PBEsol predicts that tetragonal TiEuNaO4 in P4/nmm has a f → unoccupied band transition energy within Hubbard-I of 8.3 eV.
PBEsol gives SmAu2Ge2 in I4/mmm a f → unoccupied band transition energy within Hubbard-I of 6.4 eV.
PBEsol predicts that UNbN2 in R-3m has a f → unoccupied band transition energy within Hubbard-I of 3.4 eV.
PBEsol predicts that EuTaWO6 in P4mm has a f → unoccupied band transition energy within Hubbard-I of 1.6 eV.
PBEsol predicts that EuGaF5 in P21 has a f → unoccupied band transition energy within Hubbard-I of 4.2 eV.
PBEsol predicts that Sm5CuPb3 in P63/mcm has a f → unoccupied band transition energy within Hubbard-I of 5.4 eV.
PBEsol gives cubic U4CN3 in Pm-3m a f → unoccupied band transition energy within Hubbard-I of 3.2 eV.
PBEsol predicts that Ba2EuO3 in R-3m has a f → unoccupied band transition energy within Hubbard-I of 1.0 eV.
PBEsol predicts that orthorhombic Al2SmLa3 in Pmc2_1 has a f → unoccupied band transition energy within Hubbard-I of 5.2 eV.
PBEsol predicts that trigonal AgTmTe2 in P3m1 has a f → unoccupied band transition energy within Hubbard-I of 6.2 eV.
PBEsol gives tetragonal BiSmPo in P4/nmm a f → unoccupied band transition energy within Hubbard-I of 6.1 eV.
PBEsol predicts that SmCu2In in Fm-3m has a f → unoccupied band transition energy within Hubbard-I of 5.1 eV.
PBEsol predicts that trigonal Sn2Al2Sm in P-3m1 has a f → unoccupied band transition energy within Hubbard-I of 6.0 eV.
PBEsol gives orthorhombic Hg6Sm7Si2 in Cmmm a f → unoccupied band transition energy within Hubbard-I of 5.5 eV.
PBEsol gives hexagonal BeNdRbO3 in P6_3/mmc a f → unoccupied band transition energy within Hubbard-I of 6.0 eV.
PBEsol gives EuMoO4Cl in P-1 a f → unoccupied band transition energy within Hubbard-I of 8.2 eV.
PBEsol predicts that tetragonal EuLi2BO4 in I-42m has a f → unoccupied band transition energy within Hubbard-I of 8.3 eV.